Computed values

| compound | symmetry | system | method | remark | result |
|---|---|---|---|---|---|
| amorphous phase of In-Ga-Zn-O with 1:1:4 cation stoichiometry | - | Ga atom (bonded to 4 O; 3.01 Å from the defect) at interstitial H (charge -1; as H on metal; nearest metals Zn at 1.6 Å, Zn at 1.7 Å, Ga at 3.0 Å, Ga at 3.1 Å and Zn at 3.6 Å) | HSE06 on r²SCAN geometries | such values missed their lab check; a learned potential made the glass; usually not the lowest form at this charge | ⁷¹Ga QCC (C_Q) -15.7 MHz |
| cubic Ru | Fm-3m, no. 225 | uniaxial tension along [111] superimposed on a constant hydrostatic pressure of 8 GPa, other stress components relaxed, stress and strain relative to the hydrostatic state | r2SCAN | - | minimum phonon frequency over q-points commensurate with a small supercell at a tensile strain of 2.5% (excluding acoustic modes at Γ, imaginary given as negative) 2.45 THz |
| Nb(CH<sub>3</sub>O)<sub>4</sub>(HCHO) + H<sub>2</sub>O abstraction channel of the gas-phase Nb(CH<sub>3</sub>O)<sub>5</sub> + OH reaction | - | - | ωB97M-V//ωB97X-D3(BJ) | this method missed its lab check on activation energies | 298 K activation enthalpy for the doublet channel measured from the separated-reactant asymptote -72.7 kJ mol⁻¹ |
| cubic W | Im-3m, no. 229 | Ar_W at the 1/2⟨111⟩ edge dislocation, 1/2⟨111⟩(110) slip system, dislocation line along ⟨112⟩, one defect every 7.7 Å along the dislocation | PBEsol | the same calculation in r2SCAN missed its lab check | binding energy to the dislocation (positive = attractive) 2.61 eV |
| amorphous InGaO_x (In/Ga = 1/5) | - | Ga atom (bonded to 4 O at 1.84 to 1.88 Å) (the higher in coupling of 2 such), quenched structure 6, no defects | LAK on r²SCAN geometries | such values missed their lab check; a learned potential made the glass | ⁷¹Ga QCC (C_Q) 19.2 MHz |
| isolated slab with 8 metal-atom layers built from bulk antipolar Pbca Hf<sub>0.5</sub>Zr<sub>0.5</sub>O<sub>2</sub> in the (210) orientation | - | Miller indices referred to a 10.0 × 5.2 × 5.1 Å cell, alternating Hf and Zr planes, 3 H<sub>2</sub>O adsorbed per 73 Å² cell on each surface | LDA on r²SCAN+rVV10 geometries | not checked against measurements; sensitive to the arrangement of H | vacuum-level difference ΔE<sub>vac</sub> between the two sides (absolute value) 0.06 eV |
| Bi_6 cluster adsorbed on Al(111) | - | most stable structure located, not reacted with the substrate | PBEsol | the same calculation in r2SCAN+rVV10 missed its lab check | average adatom–adatom binding energy per atom of the cluster, isolated-adatom reference (positive = attractive) -0.09 eV; energy to remove one atom from the cluster as an isolated adatom -0.15 eV; mean adsorption energy per atom relative to free atoms (positive = exothermic) 3.14 eV; ΔE of fission into supported clusters of size 4 and 2 -0.02 eV; ΔE of fission into supported clusters of size 3 and 3 -0.01 eV |
| β-Si<sub>3</sub>N<sub>4</sub> | - | pair made of the N vacancy and a substitutional Al impurity at the Si site (V<sub>N</sub>–Al<sub>Si</sub>), N site, CN = 3 (Si), d<sub>avg</sub> = 1.73 Å, M = 0 μB (q = +2), 1 μB (q = +1) | HSE06 | one charge is never the lowest (negative U); such barriers missed their lab check, and real ones can be far lower | Marcus barrier for electron capture in charge state +2 0.65 eV; classical hole-capture energy barrier from the crossing of the configuration-coordinate curves, initial charge +1 0.03 eV; ΔE<sub>b</sub> for h⁺ capture (Marcus), initial charge state +1 0.05 eV |
| product complex of the gas-phase ligand exchange Ir(hfac)(CO)2 + BH3 → IrH(CO)2 + BH2OC(CF3)(CHC(CF3)(O)) | - | singlet; hfac: hexafluoroacetylacetonate | r²SCAN-D4//ωB97X-D3(BJ) | not checked against measurements | enthalpy relative to the separated reactants at 298 K -82.5 kJ mol⁻¹ |
| rock salt Zn0.67Mg0.33O with Al on 12.5% of the cation sites and compensating vacancies on 6.25% of the cation sites | - | stress-free, one quasi-random Zn23Mg16Al6O48 cell | r²SCAN+rVV10 | - | O effective coordination number 5.2; average first-shell bond length of O 2.061 angstrom |
| tetragonal HfSiO<sub>4</sub> | I4<sub>1</sub>/amd, no. 141 | substitutional Cu impurity at the Hf site (Cu<sub>Hf</sub>), spin state with total moment 1 μB for defect charge -2 and 0 μB for defect charge -3 | DD-r²SCAN | such values missed their lab check | PL band width W(0 K) for electron capture by the -2 state 0.55 eV; PL band width W(0 K) for hole capture by the -3 state 0.55 eV |
| α-Al<sub>2</sub>O<sub>3</sub> | - | pair made of a substitutional La impurity at the Al site and a substitutional C impurity at the Al site (La<sub>Al</sub>–C<sub>Al</sub>), charge -2, spin 1/2, about C1 symmetry, nucleus: La with 10 O at 2.13 to 3.09 Å and 1 C at 2.78 Å, part of the defect, 2.78 Å from the atom with the most spin | HSE06 | the isotropic part lacks core polarization | smallest-magnitude principal value of the HFC tensor A(¹³⁹La) -5.10 MHz; intermediate-magnitude principal value of the ¹³⁹La hyperfine tensor -10.4 MHz; ¹³⁹La A-tensor principal component (largest in magnitude) -11.2 MHz |